Computed values

According to PBE, the (11$\bar{2}$0) face of ferroelectric TaLiO$_3$ (5.2 Å thick film) has an ionization potential of 6.31 eV.

At the HSE06@PBE level, S$_\text{Si}$ (q = 0) in orthorhombic SiS$_2$ (supercell size: 36 atoms) shows a calculated widest gap near the Fermi level of 2.985 eV and a calculated gap between filled and empty levels of 2.985 eV.